W2SSe3 (P3m1), neutral O interstitial, 24-atom cell; PBE+D3(BJ); calculated widest gap near the Fermi level 0.696 eV; calculated gap between filled and empty levels 0.696 eV
TaNbB2 (Amm2), (010) surface, 8.2 Å film; DFT-LDA; density of states within about 0.2 eV of the Fermi level 0.593 states/eV per atom
Ag2CuAl2, slab cut parallel to the (001) plane, ~9 Å thick ({110} of the parent tetragonal lattice), outermost Ag replaced by Ni; GGA-PBEsol; work function 4.62 eV
Ge5Si11 (Pm), neutral vacancy on the Ge sublattice (VGe) (site 2 of 5), 32-atom supercell, Ge-rich conditions; PET-OMAD-S (machine-learned potential); formation energy 2.69 eV
ScAl2InN4 (Cm); PW91 (remark: doubtful: it includes the strain energy of another functional's geometry); energy of mixing from Sc3InN4 and Al3InN4 in the C2/m structure 47.29 meV/atom
BaZnPF (P4/nmm), (100) facet, 8.3 Å thick film; vdW-DF2; ionization potential 3.74 eV
HfZrTiGeO8 (I-4); r²SCAN; hole mass (harmonic mean over directions) 2.181 m_e
KRbCrF6 (F-43m); revPBE (remark: doubtful); density of states within about 0.4 eV of the Fermi level 0.425 states/eV per atom; spin polarisation near the Fermi level 100 %
PdPtSi (Pm); r²SCAN; volume 14.4 Å³/atom
AuCu (Pmmn), (100) facet, 4.2 Å thick film; GGA-PBEsol; mean distance to the nearest neighbour 2.550 Å; distance between the film's outermost nuclei 2.878 Å; shortest distance between two atoms 2.453 Å
Ga5P3NAs (Cm); GGA-PBE; volume 19.2 Å³/atom
InGa3C3 (P-6m2); GGA-PBEsol; density of states within about 0.2 eV of the Fermi level 0.266 states/eV per atom; shear modulus (Hill average) 30.60 GPa; Young's modulus (Hill average) 85.10 GPa; elastic constant C11 230.9 GPa; elastic constant C12 112.8 GPa; elastic constant C13 59.17 GPa
ilmenite-type LiNbO3, (0001) facet, 9.5 Å thick film; GGA-PBEsol; electron affinity 2.73 eV [lab value: LiNbO3 (R3c): electron affinity 1.5 eV]
In2GaAlO6 (P1), neutral vacancy on the In sublattice (VIn) (6-fold site), 30 atoms per supercell, pure elements as reference; SevenNet-l3i5+D3(BJ) (machine-learned potential); formation energy 6.90 eV
MgScGaO4 (R3m); GGA-PBE; lowest optical phonon at the zone centre (negative if imaginary) 118.2 cm⁻¹
VTiMo2N4 (P-3m1), O-on-N substitution (O_N) (next to 3 Mo and 3 V), doped with 25% oxygen; GGA-PBE; density of states within about 0.4 eV of the Fermi level 0.549 states/eV per atom
Ga5P2As3 (Imm2), (100) surface, 5.9 Å film; GGA-PBEsol; mean distance to the nearest neighbour 2.378 Å; distance between the film's outermost nuclei 4.487 Å; shortest distance between two atoms 2.325 Å
Sn2PbSiGe4 (Pm); GGA-PBEsol; density of states within about 0.4 eV of the Fermi level 0.136 states/eV per atom
ZrO2, slab cut parallel to the (100) plane, approximately 10 Å thick, with Se on the outermost O sites; TPSS; calculated band gap 0.78 eV
ZnCdHg8S10 (C222); Stillinger-Weber (force field); shear modulus (Hill average) 25.72 GPa; Young's modulus (Hill average) 68.58 GPa; highest zone-centre vibration of the computed cell 410.0 cm⁻¹; energy of mixing from CdHg4S5 and ZnHg4S5 in the I-4m2 structure 1.265 meV/atom
m-LaNbO4, Y-on-La substitution (YLa), 1/4 substitution; GGA-PBE; lattice constant a 7.588 Å; lattice constant b 11.55 Å; lattice constant c 5.369 Å; mean distance from the doped site to its 8 nearest neighbours 2.417 Å; change in volume per atom -3.228 %
Nb5Se4 (I4/m), neutral Nb vacancy (12-fold site), 27-atom cell, Nb-rich; optB88-vdW (remark: doubtful: it includes the strain energy of another functional's geometry); formation energy 1.34 eV
ZrAs2 (Pnma); PET-OMat-S (machine-learned potential); formation energy -0.83 eV/atom
GeSi5N8 (Pm), neutral vacancy on the Si sublattice (VSi) (site 3 of 5), 28 atoms per supercell, pure elements as reference; GGA-PBE; formation energy 11.12 eV